First-principles data

At the r2SCAN level, ZrHf2CN2 [Imm2] shows a DOS near E$_{F}$ (about ±0.2 eV) of 0.252 states/eV per atom, an orientationally averaged unscreened plasma frequency of 6.997 eV and a product of resistivity and electron mean free path, averaged over directions of 9.771 10⁻¹⁶ Ω m².

At the r2SCAN level, Ga$_{4}$BP$_{4}$Sb [R3m] (at 12 GPa) shows a DOS near E$_{F}$ (about ±0.2 eV) of 0.103 states/eV per atom.

At the PBEsol level, FeCu2Ga4 [I4/mmm] (-3% biaxial strain in the (100) plane, other dimensions held) shows a DOS near E$_{F}$ (about ±0.2 eV) of 0.460 states/eV per atom, a strain energy E$_{s}$ of 26.09 meV/atom and an average in-plane stress (tensile positive) of -11.00 GPa.

According to BEEF-vdW, Ti$_{4}$C$_{2}$GeSn [P$\bar{6}$m2] has a DOS near E$_{F}$ (about ±0.2 eV) of 0.442 states/eV per atom.

At the optB88-vdW level, TiIrRhIn [I$\bar{4}$m2] (+1% biaxial strain in the (001) plane) shows a DOS near E$_{F}$ (about ±0.2 eV) of 0.338 states/eV per atom, a Fermi velocity averaged over the Fermi surface of 5.455 10⁵ m/s, a strain energy E$_{s}$ of 2.493 meV/atom and an average in-plane stress (tensile positive) of 2.357 GPa.

According to r2SCAN+rVV10, TiPtZn [P4mm] has a DOS near E$_{F}$ (about ±0.2 eV) of 0.761 states/eV per atom.

According to vdW-DF-cx, La3CaAu [Pm-3m] has a DOS near E$_{F}$ (about ±0.2 eV) of 2.420 states/eV per atom.

According to rev-vdW-DF2, Ta2V3 [Fmmm] has a DOS near E$_{F}$ (about ±0.2 eV) of 1.391 states/eV per atom.

According to HSE06, Ta3W5 [I-4m2] has a DOS near E$_{F}$ (about ±0.2 eV) of 0.440 states/eV per atom.

According to r2SCAN+SOC, CaAuSi$_{3}$ [I4mm] (on the lattice of CaCuSi3) has a DOS near E$_{F}$ (about ±0.2 eV) of 0.217 states/eV per atom.

At the PBEsol level, NbVAg$_{8}$ [Cmmm] shows a DOS near E$_{F}$ (about ±0.2 eV) of 0.588 states/eV per atom, a shear modulus (VRH average) of 37.07 GPa, an aggregate Young's modulus Y (VRH) of 102.0 GPa, a ν$_{H}$ of 0.376, a polycrystalline longitudinal sound velocity of 4.259 km/s and a v$_{t}$ (polycrystal) of 1.901 km/s.

According to r2SCAN+SOC, rhodium [P6$_{3}$/mmc] (+2% biaxial strain in the (0001) plane, other dimensions held) has a DOS near E$_{F}$ (about ±0.2 eV) of 1.549 states/eV per atom, a Fermi velocity averaged over the Fermi surface of 3.876 10⁵ m/s, a strain energy E$_{s}$ of 21.64 meV/atom and an average in-plane stress (tensile positive) of 11.77 GPa.

According to HSE06, SnCd$_{3}$STe$_{3}$ [Pm] (on the lattice of SnGe3STe3) has a DOS near E$_{F}$ (about ±0.2 eV) of 0.096 states/eV per atom.

According to LDA, AuB$_{4}$ [R$\bar{3}$m] has a DOS near E$_{F}$ (about ±0.2 eV) of 0.290 states/eV per atom.

According to PBEsol, Ba$_{2}$MgCu [R3m] has a DOS near E$_{F}$ (about ±0.2 eV) of 0.871 states/eV per atom, a Fermi velocity averaged over the Fermi surface of 3.697 10⁵ m/s, a shear modulus (VRH average) of 3.96 GPa, an aggregate Young's modulus Y (VRH) of 10.82 GPa, an elastic stiffness constant C$_{11}$ of 23.10 GPa and an elastic stiffness constant C$_{12}$ of 17.80 GPa.

According to GAM, SbAlB2P4 [Pm] has a DOS near E$_{F}$ (about ±0.2 eV) of 0.154 states/eV per atom.

At the WC level, Sr$_{2}$Cu$_{3}$Sn [R$\bar{3}$m] shows a DOS near E$_{F}$ (about ±0.2 eV) of 0.483 states/eV per atom.

At the r2SCAN+D3(BJ) level, YScAg$_{2}$ [P4/mmm] shows a DOS near E$_{F}$ (about ±0.2 eV) of 0.665 states/eV per atom, a Fermi velocity averaged over the Fermi surface of 4.661 10⁵ m/s, an orientationally averaged unscreened plasma frequency of 4.717 eV, an in-plane Drude plasma frequency of 5.005 eV, a c-axis unscreened plasma energy of 4.081 eV and a product of resistivity and electron mean free path, averaged over directions of 12.12 10⁻¹⁶ Ω m².

According to BLYP, PtAu [R$\bar{3}$m] (on the lattice of PtPd) has a DOS near E$_{F}$ (about ±0.2 eV) of 0.583 states/eV per atom and a Fermi velocity averaged over the Fermi surface of 6.483 10⁵ m/s.

At the r2SCAN level, Sr$_{2}$Ag$_{3}$In [Cm] shows a DOS near E$_{F}$ (about ±0.2 eV) of 0.572 states/eV per atom.

At the r2SCAN level, ScCdNi$_{4}$ [F$\bar{4}$3m] (-1% uniaxial strain along [001]) shows a DOS near E$_{F}$ (about ±0.2 eV) of 0.621 states/eV per atom, a strain energy E$_{s}$ of 0.704 meV/atom and a σ$_{uniaxial}$ (tensile > 0) of -1.732 GPa.

According to PBEsol, V$_{3}$NbN$_{4}$ [Pmm2] has a DOS near E$_{F}$ (about ±0.2 eV) of 0.159 states/eV per atom.

According to PBEsol, MnCo5P [P4/mmm] has a DOS near E$_{F}$ (about ±0.2 eV) of 1.039 states/eV per atom, a spin polarisation of the electronic states near the Fermi level of 27.56 %, a shear modulus (VRH average) of 146.6 GPa, an aggregate Young's modulus Y (VRH) of 369.5 GPa, an elastic stiffness constant C$_{11}$ of 417.1 GPa and an elastic stiffness constant C$_{12}$ of 177.5 GPa.

At the r2SCAN level, Ti$_{4}$Co$_{3}$Cu [Pmmm] (+4.5% shear strain between [100] and [010]) (remark: doubtful) shows a DOS near E$_{F}$ (about ±0.2 eV) of 0.614 states/eV per atom, a spin polarisation of the electronic states near the Fermi level of 43.21 %, a largest local spin magnetic moment μ$_{spin}$ of 1.463 μB, a strain energy E$_{s}$ of 7.760 meV/atom and a shear stress of 4.046 GPa.